Computed values

With DFT-r2SCAN, we obtain for a Hf atom (bonded to 6 O at 2.05 to 2.44 Å and 2 Pt at 2.99 to 3.43 Å; 3.0 Å into the amorphous HfO2 from the electrode's outer plane) in a stack of amorphous HfO2 MIM capacitor with Pt(111) electrodes (remark: one small model of the interface; the stack has a lower, rebuilt form) a ground-state net Bader charge on the hafnium atom of 2.62 e and a number of electrons gained by the core-ionized atom in bands within ~1 eV of E_F of 0.12.